NbMoB4 [Immm] by PBE (remark: doubtful: it includes the strain energy of another functional's geometry) => excess enthalpy over a mechanical mixture of P6/mmm NbB2 and P6/mmm MoB2 -3.644 meV per atom